DFT results

Task: estimate the PBE0 result for AlN (space group Fm-3m) (+1.6% uniaxial strain along [111]).
Answer: computed band-gap energy 6.5 eV
In experiments on unstrained AlN (P63mc), the band gap is 6.23 eV (300 K).

Task: estimate the DFT (PBEsol) result for TaRh (space group P21/m).
Answer: average volume per atom 16 Å^3/atom

Task: estimate the mBEEF result for Ca2LaNbO6 (space group R-3).
Answer: mh* (harmonic average over directions) 3.391 m_e

Task: estimate the HSE06 hybrid DFT result for VWAgPt (space group Pmmm).
Answer: D(E) averaged from about 0.2 eV below to about 0.2 eV above EF 0.731 states/eV per atom, mean carrier speed at the Fermi energy 4.076 10⁵ m/s, polycrystalline shear modulus in the Voigt-Reuss-Hill approximation 83.10 GPa, VRH-averaged elastic modulus E 223.2 GPa, Poisson's ratio (Voigt–Reuss–Hill average) 0.343 and polycrystalline longitudinal sound velocity 4.829 km s⁻¹

Task: estimate the r2SCAN meta-GGA result for ScLiZnAl (space group F-43m).
Answer: softest optical mode frequency at q = 0 (negative if unstable) 197.5 cm⁻¹

Task: estimate the DFT (PBEsol) result for BeO (space group I4/m) (+4.5% biaxial strain in the (001) plane).
Answer: softest optical mode frequency at q = 0 (negative if unstable) 254.7 cm⁻¹, directionally averaged lattice thermal conductivity κL at 300 K 51.52 W/mK, lattice thermal conductivity perpendicular to the c axis at 300 K 40.82 W/mK, c-axis lattice thermal conductivity at 300 K 72.93 W/mK and average κL at 300 K (isotopically pure) 51.61 W/mK
Experimentally, unstrained BeO (beryllia, P63mc) has a thermal conductivity of 260 W/(m K) (298 K). Experimentally, unstrained BeO (bromellite, P63mc) has a thermal conductivity of 370 W/(m K) (in the basal plane). Experimentally, unstrained BeO (wurtzite, P63mc) has a thermal conductivity of 250 W/(m K) (ceramic).

Q: What does PET-OMAD-S (machine-learned potential) give for AgAlS2 (space group P3m1) ((10-10)-plane biaxial strain: -0.5%) (remark: without LO-TO splitting)?
A: The highest-frequency Γ mode without LO–TO splitting is 445 cm⁻¹.

Task: estimate the DFT (PBEsol) result for ordered K0.5Li2.5Bi (space group P3m1) (remark: without LO-TO splitting).
Answer: highest-frequency Γ mode without LO–TO splitting 419 cm⁻¹

Q: What does PET-OMat-S+D3(BJ) (machine-learned potential) give for KNa2TlBrCl3 (space group Pm)?
A: The B0 is 22 GPa.

Q: What does PET-OMat-S (machine-learned potential) give for Rb2LiMoF6 (space group Fm-3m) (on the lattice of K2LiMoF6)?
A: The softest optical mode frequency at q = 0 (negative if unstable) is 98.34 cm⁻¹.

Q: What does HSE06 hybrid DFT give for Y2CuZnP2O2 (space group P-4m2)?
A: The average volume per atom is 16 Å^3/atom.

Q: What does HSE06 hybrid DFT give for Ru4RhAl5 (space group P4/mmm)?
A: The D(E) averaged from about 0.2 eV below to about 0.2 eV above EF is 0.512 states/eV per atom.